Simulation summary

PBE run on AgHf2N3 (R-3m) finished: computed smallest direct gap = 1.999 eV
AM05 run on ZnO (Imm2, No. 44), neutral Zn vacancy (VZn), 32-atom supercell at -4.5% (110) epitaxial strain (remark: doubtful: the moment doesn't fit the electron count, so bands are partly filled on this k-mesh) finished: net spin moment of the cell = 0.840 μB, largest spin moment on one atom = 0.117 μB
r2SCAN+D3(BJ) run on Ga3PAsSb (P3m1, No. 156) finished: density of states within about 0.2 eV of the Fermi level = 0.012 states/eV per atom
revPBE run on HfMoN2 (P-6m2, No. 187), (11-20)-oriented surface, t_film = 5.9 Å finished: density of states within about 0.2 eV of the Fermi level = 0.639 states/eV per atom
PBE run on TiAl (P-6m2, No. 187) finished: volume = 16.7 Å³ per atom
PBEsol+U run on TlInV2O6 (R3, No. 146) finished: energy of mixing from InVO3 and TlVO3 in the R-3 structure = -13.50 meV/atom
WC run on In2PAs (P3m1, No. 156), (11-20)-oriented surface, t_film = 8.6 Å (remark: doubtful: it includes the strain energy of another functional's geometry) finished: surface energy = 0.54 J/m²
PBE+D3(BJ) run on GeS2 (P4_2/nmc, No. 137), isolated sheet, layer count 1 finished: hole mass (harmonic mean over directions) = 0.690 m_e
PET-OMat-S (machine-learned potential) run on FeTaO4 (Cmcm, No. 63) finished: volume = 13.5 Å³ per atom
WC run on D019 Ti3Ga, In on the Ga site (InGa), on 1 of 6 sublattice sites (remark: doubtful: it includes the strain energy of another functional's geometry) finished: substitution energy = 0.79 eV
LDA run on W2MoSi6 (C222, No. 21) finished: bulk modulus = 236 GPa
r2SCAN run on CoNiGeSi, (001) film, about 9 Å thick (on the ordered crystal's own axes) finished: computed band gap = 0.00 eV
PBE run on KBiO3 (R-3c), (11-20) surface, 6.0 Å film finished: mean distance to the nearest neighbour = 2.195 Å, distance between the film's outermost nuclei = 5.404 Å, shortest distance between two atoms = 1.989 Å
SevenNet-0 (machine-learned potential) run on Rb2Bi2Al2O7 (P-3m1, No. 164) finished: shear modulus (Hill average) = 13.43 GPa, Young's modulus (Hill average) = 35.88 GPa, elastic constant C11 = 95.17 GPa, elastic constant C12 = 40.85 GPa, elastic constant C13 = 9.27 GPa, elastic constant C33 = 48.95 GPa
PBE+D3(BJ) run on Ga2AlNP2 (P3m1), (11-20) surface, 3.6 Å film (remark: doubtful: it includes the strain energy of another functional's geometry) finished: surface energy = 0.72 J/m²
vdW-DF-cx run on W3ReS8 (Pmm2, No. 25), Cl on the S site (ClS) (site 4 of 4), Cl doping level: 12.5% finished: density of states within about 0.4 eV of the Fermi level = 0.187 states/eV per atom
PBE run on PbSiGe2 (P-4m2, No. 115), Ga on the Pb site (GaPb), Ga doping level: 25% finished: lattice constant a = 4.130 Å, lattice constant c = 6.082 Å, mean distance from the doped site to its 4 nearest neighbours = 2.518 Å, change in volume per atom = -4.080 %
SCAN run on B4PN3 (P-43m, No. 215) finished: hole mass (harmonic mean over directions) = 0.413 m_e, energy of mixing from BN and BP in the F-43m structure = 505.9 meV/atom
PET-OMat-S (machine-learned potential) run on zinc-blende SiGe, neutral interstitial H atom (H_{i}), Ge-rich environment, 54 atoms per supercell finished: formation energy = 1.18 eV
WC run on SnSiO4 (C222_1, No. 20), P on the O site (PO) (site 1 of 2), on 1 of 16 sublattice sites finished: net spin moment of the cell = 1 μB, largest spin moment on one atom = 0.761 μB
EAM (force field) run on AuAg (R-3m, No. 166), (10-10)-oriented surface, t_film = 6.8 Å finished: surface energy = 1.07 J/m²
PBEsol run on fluorite-type CoSi2 (Fm-3m, No. 225), (110)-oriented surface, t_film = 7.5 Å finished: mean distance to the nearest neighbour = 2.289 Å, distance between the film's outermost nuclei = 5.696 Å, shortest distance between two atoms = 2.287 Å
LDA run on calcite-type GaBO3, neutral O vacancy (VO), 40-atom cell, μ_i = μ_i(pure element) (remark: doubtful: it includes the strain energy of another functional's geometry) finished: formation energy = 6.55 eV
PBEsol run on Ga3AsPN (P2_1, No. 4) finished: mean electron effective mass = 0.11 electron masses